Formula; Symmetry; Case; Functional; Remark; Result; measured
ordered In1.5Ga0.5O3; R3, #146; W-on-In substitution (W_In) (site 3 of 3), 1 in every 12 substituted; DFT-LDA; -; "cell spin magnetic moment 1 Bohr magnetons; maximum local spin moment 0.349 Bohr magnetons"; -
Hf2TiVN4; P2/m, #10; Bi-on-vanadium substitution (Bi_V), 1 in every 4 substituted; GGA-PBE; -; spin polarization around the Fermi energy -3.52 %; -
(001)-oriented metallic silver surface; -; 12.2 Å thick film; GGA-PBEsol; -; work function Φ 4.35 eV; work function 4.64 eV (fcc, single crystal, (001) face)
GaAlPSb; R3m, #160; -; PET-OMAD-S (machine-learned potential); -; single-crystal elastic constant C44 28.54 GPa; -
HfC; P63mc; -; DFT-LDA; -; computed E_gap 0.00 eV; -
cadmium dichloride; P-4m2, #115; -; HSE; -; computed E_gap 4.05 eV; CdCl2 (phase not stated): band gap 6.7 eV (35 K, approximate, onset of interband transition above exciton peak, reflectance)
tungsten(IV) sulfide; P63/mmc, #194; isolated sheet, 1-layer-thick film; rev-vdW-DF2; -; directionally averaged hole effective mass (harmonic mean) 0.415 m_0; -
tungsten mononitride; P63/mmc, #194; Bi-on-W substitution (Bi_W) (site 1 of 2), 6.25% Bi substitution; GGA-PBEsol; doubtful: differences from other cells or methods may come from unequal k-meshes, smearings or other settings; D(E) averaged from about 0.4 eV below to about 0.4 eV above EF 0.358 states/eV per atom; -
(110)-oriented aluminium antimonide surface; -; 6.6 Å thick film; MACE-MPA-0 (machine-learned potential); -; surface energy σ 0.49 J m-2; -
geikielite (MgTiO3); R-3; -; GGA-PBEsol; -; formation enthalpy -3.06 eV atom⁻¹; formation enthalpy -1572.8 kJ/mol (geikelite, 298.15 K)
tantalum trialuminide; Cmmm, #65; W-on-Ta substitution (W_Ta), 1 in every 9 substituted; GGA-PBEsol; -; energy of substitution 0.61 eV; -
(111)-oriented MgZr3 surface; Pm-3m, #221; 5.1 Å thick film; GGA-PBE; -; D(E) averaged from about 0.2 eV below to about 0.2 eV above EF 1.551 states/eV per atom; -